Pt(OH)4(H2O)2 + C2H8N2 = Pt(C2H8N2)(OH)4 + 2 H2O (aqueous), ligand, in any protonation state: ethylenediamine
functional: ωB97M-V/SMD//B3LYP-D4 with no outer waters
remark: not checked against measurements, and ωB97M-V/SMD's mean absolute error on binding constants is 9.3 log units
log_10 K (25 °C): 29.4
Δ_rG° at 25 °C: -167.8 kJ mol⁻¹